Relaxed structures from a DFT study of Ta substituting for Ti at the coincidence interface of C54 TiSi2(001) with Si-terminated 3C-SiC(111)

They can include metastable forms and reference structures, such as a clean host or a free molecule. Learned potentials proposed many of the starting structures, and made any amorphous part.

A slab (C28Si70TaTi20, net moment 1 μB), relaxed in r2SCAN with the first 23 atoms held:
119
Lattice="7.1153 4.1324 0 -7.1577 4.1324 0 0 0 36.32" pbc="T T F"
Si 2.013 2.316 14.02
Si -1.06 2.913 13.993
Si 0.956 5.28 13.977
Si -2.12 5.855 14.02
Si -0.066 8.226 14.012
Si -4.133 3.515 14.056
Si 4.022 4.667 14.057
C -3.802 5.279 14.547
C 0.277 1.771 14.618
C -0.731 4.649 14.614
C -2.76 2.281 14.693
C 5.426 3.492 14.686
C 2.333 4.121 14.692
C 1.263 7.054 14.693
Ti -1.344 1.059 16.422
Si 0.933 2.021 16.514
Si -1.376 4.418 16.481
Ti 0.907 5.341 16.52
Si -3.173 2.805 16.6
Si 2.775 3.618 16.587
Si -6.112 3.726 16.58
Si -1.448 6.82 16.588
Ti -3.806 5.271 16.728
Si 2.006 2.318 6.502
Si -1.057 2.916 6.504
Si -4.112 3.499 6.499
Si 4.035 4.677 6.501
Si 0.968 5.273 6.503
Si -2.089 5.854 6.499
Si -0.063 8.226 6.503
C 0.304 1.733 7.103
C -2.753 2.316 7.102
C 5.397 3.494 7.097
C 2.332 4.092 7.099
C -0.728 4.682 7.11
C -3.79 5.271 7.101
C 1.302 7.046 7.101
Si 0.304 1.729 9
Si -2.756 2.318 8.999
Si 5.394 3.498 8.994
Si 2.331 4.09 8.997
Si -0.733 4.682 9.002
Si -3.792 5.273 8.999
Si 1.302 7.044 8.999
C -1.395 1.134 9.616
C 3.695 2.912 9.617
C 0.629 3.503 9.614
C -2.433 4.091 9.619
C -5.487 4.682 9.621
C 2.664 5.857 9.619
C -0.396 6.454 9.614
Si -1.398 1.135 11.506
Si 3.695 2.909 11.51
Si 0.625 3.494 11.5
Si -2.439 4.093 11.511
Si -5.484 4.684 11.516
Si 2.671 5.859 11.511
Si -0.405 6.46 11.501
C 1.986 2.336 12.121
C -1.083 2.905 12.113
C -4.131 3.482 12.143
C 0.964 5.272 12.117
C -2.089 5.87 12.121
C -0.07 8.229 12.125
C 4.029 4.672 12.152
Ti -0.23 3.203 18.558
Si -0.165 0.465 18.716
Si -2.611 1.713 18.679
Ti -4.899 3.178 18.683
Ti 4.455 3.22 18.679
Si 2.185 4.674 18.694
Si -0.289 5.941 18.739
Si 2.101 1.777 18.828
Si -2.561 4.631 18.83
Si -0.264 1.814 20.802
Si -0.192 4.58 20.807
Ti -2.6 3.168 20.85
Ti 2.149 3.231 20.854
Si -4.972 4.566 20.862
Si 4.582 4.584 20.862
Si 2.092 5.943 20.857
Si -2.635 5.97 20.865
Ti -0.244 7.334 20.862
Ti 0.969 1.14 22.968
Si -1.359 2.543 22.974
Si 3.365 2.523 22.976
Si -3.822 3.874 22.983
Si 0.919 3.87 22.977
Si 5.684 3.867 22.975
Ti -1.415 5.256 22.971
Ti 3.335 5.268 22.99
Si 0.991 6.652 22.974
Ti -1.404 1.126 25.092
Si -3.721 2.538 25.119
Si 0.982 2.548 25.097
Si -6.231 3.85 25.085
Si -1.467 3.86 25.122
Si 3.324 3.865 25.091
Ti -3.788 5.271 25.113
Ti 0.941 5.27 25.122
Si -1.378 6.647 25.112
Si -0.086 0.618 27.155
Si 2.109 1.813 27.234
Ti 4.5 3.139 27.207
Si 2.136 4.548 27.228
Si -2.584 1.723 27.259
Ta -4.969 3.205 27.321
Ti -0.239 3.218 27.297
Si -2.598 4.594 27.297
Si -0.32 5.888 27.27
Si 0.117 7.502 29.092
Si -4.225 4.899 29.278
Si 2.433 5.693 29.311
Ti -2.455 3.014 29.382
Ti 2.229 3.193 29.39
Ti -1.86 5.945 29.425
Si -0.101 1.81 29.492
Si 4.656 4.481 29.462
Si -0.068 4.176 29.823

A slab (C28Si70TaTi20, net moment 1 μB), relaxed in r2SCAN with the first 23 atoms held:
119
Lattice="7.1153 4.1324 0 -7.1577 4.1324 0 0 0 36.32" pbc="T T F"
Si 2.013 2.316 14.02
Si -1.06 2.913 13.993
Si 0.956 5.28 13.977
Si -2.12 5.855 14.02
Si -0.066 8.226 14.012
Si -4.133 3.515 14.056
Si 4.022 4.667 14.057
C -3.802 5.279 14.547
C 0.277 1.771 14.618
C -0.731 4.649 14.614
C -2.76 2.281 14.693
C 5.426 3.492 14.686
C 2.333 4.121 14.692
C 1.263 7.054 14.693
Ti -1.344 1.059 16.422
Si 0.933 2.021 16.514
Si -1.376 4.418 16.481
Ti 0.907 5.341 16.52
Si -3.173 2.805 16.6
Si 2.775 3.618 16.587
Si -6.112 3.726 16.58
Si -1.448 6.82 16.588
Ti -3.806 5.271 16.728
Si 2.006 2.318 6.502
Si -1.057 2.916 6.504
Si -4.112 3.499 6.5
Si 4.035 4.677 6.502
Si 0.969 5.273 6.504
Si -2.089 5.854 6.5
Si -0.062 8.226 6.503
C 0.305 1.733 7.103
C -2.753 2.316 7.102
C 5.397 3.494 7.097
C 2.333 4.092 7.099
C -0.728 4.682 7.11
C -3.789 5.271 7.102
C 1.302 7.046 7.101
Si 0.304 1.729 9.001
Si -2.756 2.318 8.999
Si 5.394 3.498 8.995
Si 2.332 4.09 8.998
Si -0.733 4.682 9.003
Si -3.791 5.273 8.999
Si 1.302 7.044 9
C -1.395 1.134 9.616
C 3.696 2.912 9.617
C 0.629 3.503 9.615
C -2.432 4.091 9.619
C -5.487 4.682 9.621
C 2.664 5.857 9.62
C -0.396 6.454 9.614
Si -1.398 1.135 11.506
Si 3.695 2.909 11.511
Si 0.625 3.494 11.501
Si -2.439 4.093 11.512
Si -5.484 4.683 11.516
Si 2.671 5.859 11.511
Si -0.405 6.46 11.501
C 1.986 2.336 12.121
C -1.083 2.905 12.113
C -4.131 3.482 12.143
C 0.964 5.272 12.117
C -2.089 5.87 12.121
C -0.07 8.229 12.126
C 4.029 4.672 12.152
Ti -0.231 3.203 18.559
Si -0.166 0.467 18.717
Si -2.613 1.713 18.68
Ti -4.9 3.178 18.683
Ti 4.454 3.221 18.678
Si 2.185 4.675 18.694
Si -0.289 5.941 18.739
Si 2.1 1.778 18.829
Si -2.561 4.631 18.83
Si -0.265 1.815 20.804
Si -0.192 4.581 20.806
Ti -2.601 3.168 20.85
Ti 2.147 3.232 20.855
Si -4.972 4.565 20.863
Si 4.58 4.583 20.861
Si 2.089 5.944 20.858
Si -2.634 5.972 20.862
Ti -0.246 7.336 20.863
Ti 0.967 1.138 22.968
Si -1.364 2.545 22.977
Si 3.365 2.517 22.97
Si -3.824 3.869 22.988
Si 0.916 3.871 22.981
Si 5.686 3.873 22.977
Ti -1.418 5.255 22.968
Ti 3.336 5.277 22.988
Si 0.991 6.658 22.98
Ti -1.411 1.131 25.096
Si -3.764 2.543 25.14
Si 0.979 2.542 25.096
Si -6.198 3.854 25.102
Si -1.479 3.864 25.126
Si 3.286 3.868 25.067
Ti -3.79 5.279 25.115
Ti 0.932 5.271 25.125
Si -1.346 6.646 25.095
Si -0.107 0.589 27.17
Si 2.112 1.794 27.246
Ta 4.517 3.183 27.192
Si 2.146 4.566 27.224
Si -2.619 1.755 27.27
Ti -4.989 3.205 27.33
Ti -0.235 3.195 27.278
Si -2.633 4.591 27.322
Si -0.338 5.861 27.285
Si 0.124 7.459 29.094
Si -4.305 4.864 29.317
Si 2.406 5.728 29.292
Ti -2.484 3.041 29.402
Ti 2.199 3.196 29.389
Si -0.135 1.829 29.492
Si 4.626 4.485 29.518
Ti -1.963 5.999 29.493
Si -0.108 4.222 29.763

A slab (C28Si70TaTi20, net moment 1 μB), relaxed in r2SCAN with the first 23 atoms held:
119
Lattice="7.1153 4.1324 0 -7.1577 4.1324 0 0 0 36.32" pbc="T T F"
Si 2.013 2.316 14.02
Si -1.06 2.913 13.993
Si 0.956 5.28 13.977
Si -2.12 5.855 14.02
Si -0.066 8.226 14.012
Si -4.133 3.515 14.056
Si 4.022 4.667 14.057
C -3.802 5.279 14.547
C 0.277 1.771 14.618
C -0.731 4.649 14.614
C -2.76 2.281 14.693
C 5.426 3.492 14.686
C 2.333 4.121 14.692
C 1.263 7.054 14.693
Ti -1.344 1.059 16.422
Si 0.933 2.021 16.514
Si -1.376 4.418 16.481
Ti 0.907 5.341 16.52
Si -3.173 2.805 16.6
Si 2.775 3.618 16.587
Si -6.112 3.726 16.58
Si -1.448 6.82 16.588
Ti -3.806 5.271 16.728
Si 2.006 2.318 6.502
Si -1.057 2.916 6.505
Si -4.112 3.499 6.5
Si 4.035 4.677 6.502
Si 0.969 5.273 6.504
Si -2.089 5.854 6.5
Si -0.063 8.226 6.504
C 0.304 1.733 7.103
C -2.753 2.316 7.103
C 5.397 3.494 7.098
C 2.332 4.092 7.1
C -0.728 4.682 7.11
C -3.79 5.271 7.102
C 1.302 7.046 7.101
Si 0.304 1.729 9.001
Si -2.756 2.318 8.999
Si 5.394 3.498 8.995
Si 2.331 4.09 8.998
Si -0.733 4.682 9.003
Si -3.792 5.273 8.999
Si 1.302 7.044 9
C -1.395 1.134 9.617
C 3.695 2.912 9.617
C 0.629 3.503 9.615
C -2.433 4.091 9.619
C -5.487 4.682 9.622
C 2.664 5.857 9.62
C -0.396 6.454 9.615
Si -1.398 1.134 11.507
Si 3.695 2.909 11.511
Si 0.625 3.494 11.501
Si -2.439 4.093 11.512
Si -5.484 4.683 11.516
Si 2.671 5.859 11.512
Si -0.405 6.46 11.501
C 1.986 2.336 12.121
C -1.083 2.905 12.113
C -4.131 3.482 12.143
C 0.964 5.272 12.117
C -2.089 5.87 12.121
C -0.07 8.229 12.126
C 4.029 4.672 12.152
Ti -0.23 3.203 18.558
Si -0.166 0.467 18.716
Si -2.612 1.713 18.679
Ti -4.9 3.178 18.683
Ti 4.455 3.221 18.679
Si 2.185 4.675 18.694
Si -0.289 5.94 18.739
Si 2.1 1.778 18.828
Si -2.562 4.631 18.83
Si -0.266 1.815 20.803
Ti -2.6 3.168 20.85
Si -0.193 4.581 20.808
Ti 2.147 3.232 20.855
Si -4.972 4.565 20.863
Si 4.58 4.584 20.863
Si 2.09 5.944 20.858
Si -2.637 5.971 20.866
Ti -0.246 7.336 20.861
Ti 0.967 1.139 22.969
Si -1.365 2.543 22.978
Si 3.361 2.524 22.976
Si -3.824 3.868 22.983
Si 0.918 3.869 22.98
Si 5.687 3.87 22.976
Ti -1.418 5.257 22.974
Ti 3.333 5.271 22.991
Si 0.987 6.66 22.975
Ti -1.41 1.125 25.093
Si -3.753 2.543 25.135
Si 0.98 2.543 25.105
Si -6.205 3.848 25.095
Si -1.472 3.859 25.128
Si 3.318 3.865 25.09
Ti -3.786 5.27 25.103
Ti 0.932 5.274 25.112
Si -1.389 6.65 25.118
Si -0.087 0.591 27.159
Si 2.104 1.749 27.216
Ti 4.482 3.144 27.214
Si 2.122 4.584 27.2
Si -2.592 1.742 27.256
Ti -4.977 3.194 27.315
Ti -0.241 3.201 27.297
Si -2.607 4.585 27.302
Si -0.343 5.877 27.269
Si 0.137 7.461 29.085
Ta 2.244 3.175 29.302
Si -4.193 4.843 29.304
Si 2.502 5.734 29.277
Ti -2.422 3.002 29.401
Si -0.083 1.798 29.5
Si 4.631 4.458 29.528
Ti -1.883 5.957 29.453
Si -0.073 4.176 29.829

A slab (C28Si70TaTi20, net moment 7 μB), relaxed in r2SCAN with the first 23 atoms held:
119
Lattice="7.1153 4.1324 0 -7.1577 4.1324 0 0 0 36.32" pbc="T T F"
Si 2.013 2.316 14.02
Si -1.06 2.913 13.993
Si 0.956 5.28 13.977
Si -2.12 5.855 14.02
Si -0.066 8.226 14.012
Si -4.133 3.515 14.056
Si 4.022 4.667 14.057
C -3.802 5.279 14.547
C 0.277 1.771 14.618
C -0.731 4.649 14.614
C -2.76 2.281 14.693
C 5.426 3.492 14.686
C 2.333 4.121 14.692
C 1.263 7.054 14.693
Ti -1.344 1.059 16.422
Si 0.933 2.021 16.514
Si -1.376 4.418 16.481
Ti 0.907 5.341 16.52
Si -3.173 2.805 16.6
Si 2.775 3.618 16.587
Si -6.112 3.726 16.58
Si -1.448 6.82 16.588
Ti -3.806 5.271 16.728
Si 2.005 2.319 6.498
Si -1.055 2.909 6.5
Si -4.116 3.5 6.498
Si 4.033 4.681 6.498
Si 0.972 5.271 6.499
Si -2.091 5.861 6.495
Si -0.061 8.222 6.5
C 0.308 1.728 7.106
C -2.753 2.319 7.104
C 5.396 3.499 7.101
C 2.334 4.09 7.103
C -0.728 4.681 7.102
C -3.789 5.272 7.103
C 1.303 7.042 7.106
Si 0.305 1.727 9.002
Si -2.756 2.319 9
Si 5.394 3.499 8.997
Si 2.332 4.089 8.999
Si -0.733 4.682 8.998
Si -3.791 5.272 9
Si 1.302 7.042 9.002
C -1.395 1.135 9.618
C 3.696 2.911 9.618
C 0.629 3.503 9.614
C -2.432 4.092 9.619
C -5.486 4.681 9.623
C 2.665 5.856 9.621
C -0.397 6.454 9.614
Si -1.398 1.135 11.507
Si 3.695 2.909 11.511
Si 0.625 3.494 11.5
Si -2.438 4.093 11.511
Si -5.484 4.683 11.517
Si 2.671 5.859 11.512
Si -0.405 6.46 11.5
C 1.986 2.336 12.121
C -1.083 2.905 12.113
C -4.13 3.482 12.143
C 0.964 5.272 12.117
C -2.089 5.869 12.121
C -0.07 8.229 12.126
C 4.029 4.672 12.152
Ti -0.23 3.203 18.558
Si -0.165 0.466 18.716
Si -2.611 1.714 18.68
Ti -4.9 3.179 18.683
Ti 4.455 3.221 18.679
Si 2.185 4.674 18.693
Si -0.289 5.941 18.739
Si 2.101 1.778 18.828
Si -2.561 4.631 18.83
Si -0.264 1.814 20.802
Si -0.192 4.581 20.807
Ti -2.6 3.168 20.851
Ti 2.149 3.232 20.854
Si -4.972 4.566 20.862
Si 4.581 4.585 20.862
Si 2.091 5.943 20.857
Si -2.635 5.971 20.865
Ti -0.245 7.335 20.862
Ti 0.969 1.141 22.968
Si -1.359 2.544 22.974
Si 3.364 2.524 22.976
Si -3.823 3.875 22.983
Si 0.919 3.871 22.978
Si 5.683 3.867 22.975
Ti -1.416 5.257 22.971
Ti 3.334 5.269 22.99
Si 0.991 6.653 22.975
Ti -1.405 1.127 25.092
Si -3.722 2.538 25.119
Si 0.981 2.549 25.097
Si -6.232 3.851 25.085
Si -1.467 3.861 25.123
Si 3.324 3.866 25.092
Ti -3.789 5.272 25.113
Ti 0.94 5.271 25.122
Si -1.379 6.648 25.113
Si -0.088 0.618 27.156
Si 2.108 1.813 27.234
Ti 4.5 3.141 27.208
Si 2.134 4.547 27.227
Si -2.583 1.726 27.259
Ta -4.969 3.205 27.321
Ti -0.241 3.217 27.297
Si -2.598 4.596 27.298
Si -0.321 5.889 27.272
Si 0.117 7.503 29.093
Si -4.226 4.899 29.279
Si 2.433 5.692 29.309
Ti -2.456 3.015 29.381
Ti 2.228 3.193 29.39
Ti -1.863 5.948 29.428
Si -0.103 1.811 29.492
Si 4.657 4.482 29.467
Si -0.068 4.179 29.82

A slab (C28Si70TaTi20, net moment 7 μB), relaxed in r2SCAN with the first 23 atoms held:
119
Lattice="7.1153 4.1324 0 -7.1577 4.1324 0 0 0 36.32" pbc="T T F"
Si 2.013 2.316 14.02
Si -1.06 2.913 13.993
Si 0.956 5.28 13.977
Si -2.12 5.855 14.02
Si -0.066 8.226 14.012
Si -4.133 3.515 14.056
Si 4.022 4.667 14.057
C -3.802 5.279 14.547
C 0.277 1.771 14.618
C -0.731 4.649 14.614
C -2.76 2.281 14.693
C 5.426 3.492 14.686
C 2.333 4.121 14.692
C 1.263 7.054 14.693
Ti -1.344 1.059 16.422
Si 0.933 2.021 16.514
Si -1.376 4.418 16.481
Ti 0.907 5.341 16.52
Si -3.173 2.805 16.6
Si 2.775 3.618 16.587
Si -6.112 3.726 16.58
Si -1.448 6.82 16.588
Ti -3.806 5.271 16.728
Si 2.005 2.319 6.498
Si -1.055 2.909 6.499
Si -4.116 3.5 6.498
Si 4.033 4.681 6.498
Si 0.972 5.271 6.499
Si -2.091 5.861 6.495
Si -0.061 8.222 6.5
C 0.308 1.728 7.106
C -2.754 2.319 7.104
C 5.396 3.499 7.101
C 2.334 4.09 7.103
C -0.729 4.681 7.102
C -3.789 5.272 7.103
C 1.302 7.042 7.105
Si 0.305 1.727 9.002
Si -2.756 2.319 9
Si 5.394 3.499 8.996
Si 2.332 4.089 8.999
Si -0.733 4.682 8.998
Si -3.791 5.272 9
Si 1.302 7.042 9.002
C -1.395 1.135 9.617
C 3.696 2.911 9.618
C 0.629 3.503 9.613
C -2.432 4.092 9.618
C -5.486 4.681 9.623
C 2.665 5.856 9.621
C -0.397 6.453 9.614
Si -1.398 1.135 11.507
Si 3.695 2.909 11.511
Si 0.625 3.494 11.5
Si -2.438 4.093 11.511
Si -5.484 4.683 11.517
Si 2.671 5.859 11.512
Si -0.405 6.46 11.5
C 1.986 2.336 12.121
C -1.083 2.905 12.113
C -4.13 3.482 12.143
C 0.964 5.272 12.117
C -2.089 5.87 12.121
C -0.07 8.229 12.125
C 4.029 4.672 12.152
Ti -0.23 3.203 18.557
Si -0.165 0.466 18.716
Si -2.612 1.713 18.68
Ti -4.9 3.178 18.683
Ti 4.455 3.22 18.68
Si 2.185 4.675 18.693
Si -0.289 5.941 18.738
Si 2.1 1.778 18.828
Si -2.561 4.63 18.831
Si -0.264 1.814 20.801
Si -0.193 4.581 20.806
Ti -2.6 3.167 20.851
Ti 2.148 3.232 20.854
Si -4.972 4.566 20.862
Si 4.581 4.584 20.864
Si 2.09 5.944 20.858
Si -2.635 5.97 20.865
Ti -0.246 7.336 20.861
Ti 0.967 1.137 22.968
Si -1.36 2.538 22.977
Si 3.366 2.523 22.972
Si -3.826 3.868 22.983
Si 0.915 3.872 22.975
Si 5.687 3.871 22.979
Ti -1.416 5.257 22.973
Ti 3.334 5.271 22.989
Si 0.988 6.659 22.974
Ti -1.405 1.13 25.104
Si -3.756 2.54 25.134
Si 1.011 2.546 25.089
Si -6.197 3.852 25.096
Si -1.499 3.856 25.117
Si 3.32 3.864 25.086
Ti -3.788 5.273 25.104
Ti 0.937 5.269 25.116
Si -1.386 6.648 25.113
Si -0.087 0.561 27.166
Si 2.116 1.775 27.226
Ti 4.484 3.138 27.212
Si 2.135 4.557 27.212
Si -2.61 1.721 27.268
Ti -4.97 3.195 27.325
Ta -0.238 3.2 27.308
Si -2.617 4.593 27.297
Si -0.33 5.903 27.256
Si 0.17 7.454 29.101
Si -4.214 4.889 29.274
Si 2.444 5.708 29.27
Ti -2.447 3.008 29.392
Ti 2.228 3.189 29.362
Ti -1.85 5.938 29.434
Si -0.107 1.787 29.547
Si 4.68 4.466 29.473
Si -0.069 4.149 29.885
